Calculated properties

Compound; Space group; Case; Functional; Remark; Result
rhombohedral CsKIn₂F₆ (cesium potassium indium fluoride); R3, no. 146; +2.4% biaxial strain parallel to (101̄0), zero out-of-plane strain; r2SCAN; -; "mean nearest-neighbor separation 2.307 Å; shortest F–neighbor distance in the first coordination shell 2.095 Å; distance from fluorine to the furthest atom in its first coordination sphere 2.115 Å"
tetragonal intermetallic Nb₃Fe₂Cu; P4/mmm, no. 123; lattice parameters set to Hf₃Fe₂Cu values; PBEsol; -; "mean nearest-neighbor separation 2.704 Å; mean first-shell distance ⟨R⟩ for the Nb site 2.867 Å"
monoclinic Ti₃S₄Te₂; C2/m, no. 12; lattice parameters set to Hf₃S₄Te₂ values; r2SCAN+D3(BJ); -; "mean nearest-neighbor separation 2.486 Å; mean first-shell distance ⟨R⟩ for the Ti site 2.547 Å"
orthorhombic Sr₂CaSe₃ (strontium calcium selenide); Cmcm, no. 63; strained +2.25% in shear between [001] and [010]; HSE06; -; "mean nearest-neighbor separation 3.048 Å; shortest Se–neighbor distance in the first coordination shell 3.014 Å; distance from selenium to the furthest atom in its first coordination sphere 3.166 Å"
tetradymite (Bi₂Te₂S); R3̄m, no. 166; strained +4.5% in shear between [11̄00] and [0001]; HSE06+D3; -; "mean nearest-neighbor separation 2.999 Å; shortest Te–neighbor distance in the first coordination shell 3.012 Å; distance from tellurium to the furthest atom in its first coordination sphere 3.021 Å"
rhombohedral Mg₃Hg₄Se₂Te₅; R3m, no. 160; lattice parameters set to Cd₃Hg₄Se₂Te₅ values; r2SCAN; -; "mean nearest-neighbor separation 2.766 Å; average distance from the Mg site to its 4 nearest neighbors 2.748 Å"
orthorhombic ZrIr₂Si (zirconium iridium silicide); Cmcm, no. 63; -2.25% biaxial strain parallel to (010), zero out-of-plane strain; r2SCAN; -; "mean nearest-neighbor separation 2.482 Å; shortest Zr–neighbor distance in the first coordination shell 2.725 Å; distance from zirconium to the furthest atom in its first coordination sphere 3.247 Å"
NbS2; P63/mmc; on the lattice of NbSe2; r2SCAN+D3(BJ); -; "mean nearest-neighbor separation 2.503 Å; average distance from the S site to its 3 nearest neighbors 2.503 Å"
trigonal InGa₂Al₃As₆ (indium gallium aluminum arsenide); P3m1, no. 156; lattice parameters set to InGa₂Al₃P₆ values; r2SCAN; -; "mean nearest-neighbor separation 2.383 Å; average distance from the As site to its 4 nearest neighbors 2.400 Å"
rhombohedral AlZn₂SbO₆; R3, no. 146; lattice parameters set to ScZn₂SbO₆ values; PBEsol; -; "mean nearest-neighbor separation 2.008 Å; average distance from the Al site to its 6 nearest neighbors 2.004 Å"
monoclinic Sc₂ZrTaN₄ (scandium zirconium tantalum nitride); P2/m, no. 10; +2.25% [001] uniaxial strain, lateral dimensions fixed; r2SCAN; -; "mean nearest-neighbor separation 2.243 Å; shortest N–neighbor distance in the first coordination shell 2.225 Å; distance from nitrogen to the furthest atom in its first coordination sphere 2.315 Å"
bcc Fe; Im-3m; spins up-up-down; PBEsol; -; mean nearest-neighbor separation 2.412 Å
tetragonal intermetallic MnAl; P4/mmm, no. 123; -2.25% [001] uniaxial strain, lateral dimensions fixed; PBEsol; -; "mean nearest-neighbor separation 2.557 Å; shortest Mn–neighbor distance in the first coordination shell 2.557 Å; distance from manganese to the furthest atom in its first coordination sphere 2.726 Å"
TiGa7; Fm-3m; +1% biaxial strain in the (001) plane, other dimensions held; r2SCAN; -; "mean nearest-neighbor separation 2.876 Å; shortest Ga–neighbor distance in the first coordination shell 2.876 Å; distance from gallium to the furthest atom in its first coordination sphere 2.890 Å"
rhombohedral Ta₂In₂C (tantalum indium carbide); R3̄m, no. 166; lattice parameters set to Zr₂In₂C values; r2SCAN; -; "mean nearest-neighbor separation 2.571 Å; average distance from the Ta site to its 3 nearest neighbors 2.247 Å"
rocksalt SnSe; -; +2.25% biaxial strain parallel to (111), zero out-of-plane strain; PBEsol; -; "mean nearest-neighbor separation 3.018 Å; shortest Se–neighbor distance in the first coordination shell 3.018 Å; distance from selenium to the furthest atom in its first coordination sphere 3.018 Å"
orthorhombic Fe₂NiB (iron nickel boride); Pnma, no. 62; strained +3% in shear between [001] and [100]; PBEsol; -; "mean nearest-neighbor separation 2.031 Å; shortest B–neighbor distance in the first coordination shell 1.991 Å; distance from boron to the furthest atom in its first coordination sphere 2.227 Å"
In2Ga2GeO8; C2/m; -3% biaxial strain in the (001) plane, other dimensions held; r2SCAN; -; "mean nearest-neighbor separation 1.857 Å; shortest Ga–neighbor distance in the first coordination shell 1.822 Å; distance from gallium to the furthest atom in its first coordination sphere 1.855 Å"
BaAg2Ge3; P6/mmm; on the lattice of BaAg2Sn3; r2SCAN; -; "mean nearest-neighbor separation 3.062 Å; average distance from the Ge site to its 8 nearest neighbors 3.071 Å"
monoclinic Y₆Si₂PTe₃; C2/m, no. 12; +3% biaxial strain parallel to (001), zero out-of-plane strain; r2SCAN; -; "mean nearest-neighbor separation 2.976 Å; shortest Si–neighbor distance in the first coordination shell 2.889 Å; distance from silicon to the furthest atom in its first coordination sphere 2.954 Å"
monoclinic C₄H₈N₂O₄; C2/m, no. 12; strained +3.6% in shear between [100] and [010]; HSE06+D3; -; "mean nearest-neighbor separation 1.124 Å; shortest O–neighbor distance in the first coordination shell 1.253 Å; distance from oxygen to the furthest atom in its first coordination sphere 1.254 Å"
RbAu2As; Cmcm; on the lattice of CsAu2As; r2SCAN; -; "mean nearest-neighbor separation 2.757 Å; average distance from the Rb site to its 16 nearest neighbors 4.057 Å"
orthorhombic Sc₂SbTe; Pmmn, no. 59; lattice parameters set to Sc₂SbSe values; r2SCAN; -; "mean nearest-neighbor separation 2.846 Å; average distance from the Te site to its 6 nearest neighbors 2.887 Å"
trigonal IrGe₄ (iridium germanide); P3₁21, no. 152; +2% [112̄0] uniaxial strain, lateral dimensions fixed; r2SCAN; -; "mean nearest-neighbor separation 2.561 Å; shortest Ge–neighbor distance in the first coordination shell 2.536 Å; distance from germanium to the furthest atom in its first coordination sphere 3.158 Å"
orthorhombic HfMoZr₂Si₄ (hafnium molybdenum zirconium silicide); Pmmm, no. 47; lattice parameters set to HfMoW₂Si₄ values; r2SCAN; -; "mean nearest-neighbor separation 2.553 Å; average distance from the Zr site to its 14 nearest neighbors 2.885 Å"
rhombohedral intermetallic Nb₆Au₇; R3̄m, no. 166; lattice parameters set to Nb₆Ni₇ values; r2SCAN; -; "mean nearest-neighbor separation 2.487 Å; mean first-shell distance ⟨R⟩ for the Au site 2.630 Å"
tetragonal ordered Si₀.₅Sn₀.₅; P4₁22, no. 91; strained +3.6% in shear between [100] and [001]; r2SCAN; -; "mean nearest-neighbor separation 2.515 Å; shortest Sn–neighbor distance in the first coordination shell 2.595 Å; distance from tin to the furthest atom in its first coordination sphere 2.762 Å"
cubic intermetallic ZrAuCuIn; F4̄3m, no. 216; lattice parameters set to ZrRhCuIn values; r2SCAN; -; "mean nearest-neighbor separation 2.795 Å; average distance from the Au site to its 8 nearest neighbors 2.795 Å"
Al3BNP3; Cm; +2% biaxial strain in the (010) plane, other dimensions held; r2SCAN; -; "mean nearest-neighbor separation 2.010 Å; shortest B–neighbor distance in the first coordination shell 1.637 Å; distance from boron to the furthest atom in its first coordination sphere 1.637 Å"
orthorhombic intermetallic Nb₂Ag; Fmmm, no. 69; lattice parameters set to Mo₂Ag values; r2SCAN; -; "mean nearest-neighbor separation 2.707 Å; average distance from the Nb site to its 14 nearest neighbors 2.942 Å"
monoclinic PdTeI₂; P2₁/m, no. 11; strained +1.5% in shear between [100] and [010]; r2SCAN+D3(BJ); doubtful: this method may have relaxed the cell to another structure than the given one; "mean nearest-neighbor separation 2.781 Å; shortest Pd–neighbor distance in the first coordination shell 2.608 Å; distance from palladium to the furthest atom in its first coordination sphere 2.865 Å"
CrRh2Te4; C2/m; -3% biaxial strain in the (100) plane, other dimensions held; PBEsol; -; "mean nearest-neighbor separation 2.604 Å; shortest Rh–neighbor distance in the first coordination shell 2.585 Å; distance from rhodium to the furthest atom in its first coordination sphere 2.806 Å"